First-principles data

HSE06 predicts that Sr2TeSe2 (No. 139) (pressure: 3 GPa) has a lattice constant a of 4.224 Å, a lattice constant c of 16.16 Å, a density of 5.308 g/cm³, a mean distance to the nearest neighbour of 2.898 Å, a shortest distance from Te to its first shell of neighbours of 2.793 Å and a longest distance from Te to its first shell of neighbours of 2.793 Å.